Compound	Case	Method	Remark	Result
bare β-Si3N4(0001)	B atom (in B2H5; bonded to 3 H and B, and to N of the surface; B-B 1.85 Å, B-surface N 1.54 Å) of reacted B2H6 (split into B2H5 (on N and Si) and H (on Si)), coverage 0.67 per nm²	r2SCAN ΔSCF on r2SCAN+rVV10 geometries	not checked against measurements; the surface is metastable, as it has a lower form; other products may be lower	core-level B 1s binding-energy shift (relative to B bonded to 4 H and B in gaseous B2H6) -0.20 eV; initial-state part of the B 1s shift (relative to B bonded to 4 H and B in gaseous B2H6) 1.90 eV; final-state (screening) part of the B 1s shift (relative to B bonded to 4 H and B in gaseous B2H6) -2.10 eV
gallium monoarsenide	Cu-B pair (Cu_Ga–B_Ga), charge 0, atom: B with 4 As at 2.13 to 2.18 Å, part of the defect	r2SCAN ΔSCF	such values missed their lab check, which had only other elements; the ground state's spin is unsure; one k-point can split like atoms by about 0.3 eV; less sure, as charge may have moved towards the hole	core-level B 1s binding-energy shift (relative to B on Ga's site at charge 0) -0.22 eV; final-state (screening) part of the B 1s shift (relative to B on Ga's site at charge 0) -0.01 eV
cubic boron nitride	S-Mg pair (S_N–Mg_B), charge 0, atom: B with 3 N at 1.54 to 1.55 Å and 1 S at 1.78 Å, 1.8 Å from the defect	PBEsol ΔSCF on r2SCAN geometries	such values missed their lab check, which had only other elements	core-level B 1s binding-energy shift (relative to the perfect crystal) -0.27 eV
bare monoclinic HfO2(001)	B atom (in BH4; bonded to 4 H, and to Hf of the surface) of reacted B2H6 (split into BH2 (on Hf and O) and BH4 (on Hf)), coverage 0.95 per nm²	HSE06 ΔSCF on r2SCAN+rVV10 geometries	not checked against measurements; the surface is metastable, as it has a lower form; other products may be lower	core-level B 1s binding-energy shift (relative to B bonded to 4 H and B in gaseous B2H6) -2.53 eV
bare bixbyite In2O3(111)	B atom (in BCl2; bonded to 2 Cl, and to O of the surface) of reacted BCl3 (split into BCl2 (on O) and Cl (on In)), coverage 0.56 per nm²	PBEsol ΔSCF on r2SCAN+rVV10 geometries	not checked against measurements; other products may be lower	core-level B 1s binding-energy shift (relative to B bonded to 3 Cl in gaseous BCl3) -2.14 eV
clean CoSi2(111) surface with Si–Co–Si trilayer termination	B atom (bonded to 3 H, and to Si and Co of the surface) of intact adsorbed BH3, adsorption density 0.91 nm⁻²	r2SCAN ΔSCF on r2SCAN+rVV10 geometries	not checked against measurements	core-level B 1s binding-energy shift (relative to B bonded to 3 H in gaseous BH3, after adding the adsorbate-free surface's work function) -5.39 eV; initial-state part of the B 1s shift (relative to B bonded to 3 H in gaseous BH3, after adding the adsorbate-free surface's work function) -0.46 eV; final-state (screening) part of the B 1s shift (relative to B bonded to 3 H in gaseous BH3, after adding the adsorbate-free surface's work function) -4.93 eV
germanium	Li-B pair (Li_i–B_Ge), at the measured lattice, charge 0, atom: B with 4 Ge at 2.15 to 2.19 Å and 1 Li at 2.29 Å, part of the defect	PBEsol ΔSCF on r2SCAN geometries	such values missed their lab check, which had only other elements; one k-point can split like atoms by about 0.3 eV	core-level B 1s binding-energy shift (relative to B on Ge's site at charge -1) 0.39 eV
p(2×2) asymmetric-dimer phase of clean Si0.5Ge0.5(100)	B atom (in BCl2; bonded to 2 Cl, and to Ge of the surface) of reacted BCl3 (split into BCl2 (on Ge) and Cl (on Si)), adsorption density 0.82 nm⁻²	HSE06 ΔSCF on r2SCAN+rVV10 geometries	not checked against measurements; one random arrangement of the alloy; other products may be lower; less sure, as electrons probably drifted into a level that the hole pulls down	core-level B 1s binding-energy shift (relative to B bonded to 3 Cl in gaseous BCl3) -3.72 eV